First-principles data

| Formula | System | Theory | Remark | Initial-state Si 2p binding-energy shift caused by the defect (mean over 2 atoms 3.1 Å from the defect's centre, the lower in value of 2 sorts there) [eV] | Initial-state Si 2p binding-energy shift caused by the defect (one atom 3.1 Å from the defect's centre, the higher in value of 2 sorts there) [eV] | Initial-state Si 2p binding-energy shift caused by the defect (one atom 3.3 Å from the defect's centre) [eV] | Initial-state Si 2p binding-energy shift caused by the defect (one atom 3.4 Å from the defect's centre) [eV] | Initial-state Si 2p binding-energy shift caused by the defect (one atom 3.5 Å from the defect's centre) [eV] | Initial-state N 1s binding-energy shift caused by the defect (one atom 3.9 Å from the defect's centre) [eV] |
|---|---|---|---|---|---|---|---|---|---|
| nitrided SiO2/Si(001) | regular Si-Si bond with added F (charge +1; 1.2 Å into the Si from the interface; nearest its centre are F at 0.3 Å, Si at 1.8 Å and Si at 2.0 Å) in a stack | PBEsol on HSE06 geometries | atoms' shifts narrowly missed their lab check; one small model of the interface | 0.35 | 0.56 | 0.47 | 0.48 | 0.49 | 0.40 |